crystal, symmetry, functional, formation energy [eV atom⁻¹]
VRuAs, F-43m, DFT-r2SCAN, -0.47